[RPBE] Al-substituting P at the [001] symmetric tilt Σ5 (210) grain boundary in CsCl-type RuAl, solute coverage of one atom per 1.19 nm² (remark: not checked against measurements): minimum segregation energy over all sites, relative to a substitutional site in bulk RuAl (negative if bound) = -0.80 eV